Simulation summary

## tetragonal Ga2Rh4MgY (P4/mmm, #123)
r²SCAN results
λ_dip (reflectance): 470 nm
reflectivity at the bottom of the spectral dip: 43 %